DFT results

N on O's site near the interface of amorphous Al2O3 on amorphous InGaZnO4, 6.5 Å into the amorphous InGaZnO4 from interface 1
functional: TASK
remark: one site in one model; includes a wider rearrangement of the stack; the same calculation in HSE06 missed its lab check
transition level above valence band of amorphous InGaZnO4 (+2/-1): 1.33 eV